crystal; case; functional; remark; result
clean Si(001)-2×1 with −1.5% in-plane biaxial strain; reaction SiH4(g) → SiH3* + H* (dissociative adsorption) at the two atoms of one dimer (bare Si and bare Si), 2.29 nm² cell; HSE06-D3(BJ)//r2SCAN+rVV10; not checked against measurements; "E_ads before reaction (negative = bound) -0.52 eV; energy change on going from the separated reactants to the product -2.31 eV"
a-SiO2 surface, OH coverage 4.1 nm⁻²; "etch step (*O)SiF3 + HF(g) → *OH + SiF4(g) (HF breaking the last Si-O back bond, with a neighbouring group of the surface as the proton's relay; once the site has reacted with 2 HF), at a site where one Si atom starts bonded to F at 1.56, F at 1.57, F at 1.57, O at 1.60 Å, 1.45 nm² cell"; rev-vdW-DF2//r2SCAN+rVV10; "not checked against measurements; one patch of a glass that a learned potential made; one site of one small amorphous model; the surface is metastable, as it has a lower form"; "E_ads before reaction (negative = bound) -0.58 eV; ΔE_rxn (separated reactants → separated products) -0.26 eV; reaction energy before product desorption, relative to the separated reactants -0.47 eV; reaction energy of the product desorption step 0.21 eV"